DFT results

Crystal; Space group; Functional; Result
ErScZr2Ru4; P4/mmm; r²SCAN; "density 9.57 g/cm³; energy above competing phases 17 meV/atom; states at Fermi level 0.38 per eV per atom"
Cu2AlO4; P2/m; r²SCAN+U; "density 4.43 g/cm³; energy above competing phases 145 meV/atom"
FeB2P3O12; C2; r²SCAN+U; "density 3.13 g/cm³; energy above competing phases 41 meV/atom"
Mg3ScO4; Pm-3m; r²SCAN; "density 3.74 g/cm³; energy above competing phases 229 meV/atom; cohesive energy 5.40 eV/atom; states at Fermi level 0.26 per eV per atom"
In4Te3; R-3m; vdW-DF-cx; "density 6.69 g/cm³; energy above competing phases 7 meV/atom; states at Fermi level 0.55 per eV per atom"
SiC3; Pnma; r²SCAN; "density 1.62 g/cm³; cohesive energy 6.27 eV/atom"
BaEr2PtO5; Pnma; r²SCAN; "density 9.69 g/cm³; energy above competing phases 46 meV/atom"
Ca2BAsN4; I-4; r²SCAN; "density 4.11 g/cm³; energy above competing phases 182 meV/atom; cohesive energy 4.82 eV/atom"
Ag2Pd3O9; Immm; r²SCAN; "density 7.01 g/cm³; energy above competing phases 173 meV/atom; cohesive energy 3.32 eV/atom; states at Fermi level 0.25 per eV per atom"
ScHfCN; P4/mmm; r²SCAN; "density 8.65 g/cm³; energy above competing phases 42 meV/atom; cohesive energy 7.31 eV/atom; states at Fermi level 0.06 per eV per atom"
Pb2Se5; C2; r²SCAN+rVV10; "density 6.73 g/cm³; energy above competing phases 43 meV/atom; cohesive energy 3.16 eV/atom"
TlInGaPb3; Pmmn; r²SCAN; "density 9.82 g/cm³; cohesive energy 2.60 eV/atom; states at Fermi level 0.429 per eV per atom"
KNbWO6; F-43m; r²SCAN+U; "density 5.76 g/cm³; energy above competing phases 58 meV/atom"
NbIr2B2; R3m; r²SCAN; "density 13.28 g/cm³; energy above competing phases 39 meV/atom; cohesive energy 7.16 eV/atom; states at Fermi level 0.22 per eV per atom"
CsBaBi2O6; Fm-3m; r²SCAN+rVV10; "density 8.14 g/cm³; energy above competing phases 7 meV/atom; cohesive energy 4.20 eV/atom; states at Fermi level 0.07 per eV per atom"
TiV2O6; Amm2; r²SCAN+U; "density 4.50 g/cm³; energy above competing phases 13 meV/atom"